TaMg2La2Sr2SbO12 in R3, rhombohedral, (0001)-oriented surface by r2SCAN (remark: may be polar) => surface energy γ 1.43 J/m²
CuGeSbTe in P-421m, tetragonal, (001)-oriented surface by r2SCAN+rVV10 => surface energy γ 0.49 J/m²
RuNiP in F-43m, cubic, (111)-oriented surface, spin-restricted by r2SCAN => surface energy γ 1.83 J/m²
Al2Ga2TcRe3Si4 in P4mm, tetragonal, (001)-oriented surface by r2SCAN (remark: may be polar) => surface energy γ 1.96 J/m²
Sn8Ge23TcTe32 in Cm, monoclinic, (001)-oriented surface by r2SCAN+rVV10 => surface energy γ 0.35 J/m²
Hg7MoAs7P6 in R3, rhombohedral, (10-11)-oriented surface by r2SCAN (remark: perhaps lowered by a distortion) => surface energy γ 0.21 J/m²
Zn12Sr in I4/mmm, tetragonal, (112)-oriented surface by r2SCAN => surface energy γ 0.92 J/m²
RuBa2Ge3 in P-62m, hexagonal, (11-20)-oriented surface by r2SCAN (remark: perhaps lowered by a distortion) => surface energy γ 0.54 J/m²
ZnPt4Y in F-43m, cubic, (311)-oriented surface by PBEsol => surface energy γ 1.67 J/m²
ZnPd2Si in P21, monoclinic, (10-2)-oriented surface by r2SCAN => surface energy γ 1.25 J/m²
CaSrKNF2 in R3m, rhombohedral, (0001)-oriented surface by r2SCAN (remark: may be polar) => surface energy γ 0.58 J/m²
Cd2Cu4MnTi6 in I4/mmm, tetragonal, (001)-oriented surface by r2SCAN => surface energy γ 1.32 J/m²
RuThTe in F-43m, cubic, (110)-oriented surface by r2SCAN => surface energy γ 0.81 J/m²
CdAg2SiSe2S2 in C2, monoclinic, (100)-oriented surface by r2SCAN (remark: may be polar) => surface energy γ 0.94 J/m²
W2C in P-31m, (10-11) surface by r2SCAN => surface energy γ 2.94 J/m²
Hf3ZnC2Bi in R3m, rhombohedral, (0001)-oriented surface by r2SCAN => surface energy γ 0.23 J/m²
Fe3Al4N5 in C222, (061) surface by r2SCAN => surface energy γ 2.22 J/m²
Mg3Er4Si2 in P2/m, monoclinic, (20-3)-oriented surface by r2SCAN => surface energy γ 1.09 J/m²
Pb2BiVO6 in Cmc21, (110) surface by r2SCAN => surface energy γ 0.20 J/m²
ScRb3As2 in Ibam, orthorhombic, (010)-oriented surface by r2SCAN => surface energy γ 0.18 J/m²
beta-NaFeO2-type LISe, (011)-oriented surface by r2SCAN+rVV10 => surface energy γ 0.57 J/m²
Cd9Au2PtPd6 in Cmmm, orthorhombic, (313)-oriented surface by r2SCAN => surface energy γ 0.98 J/m²
Ti8Hg4Mg8O11 in P-3m1, trigonal, (0001)-oriented surface by r2SCAN => surface energy γ 0.19 J/m²
CrO5P in Pnma, orthorhombic, (001)-oriented surface by r2SCAN => surface energy γ 0.63 J/m²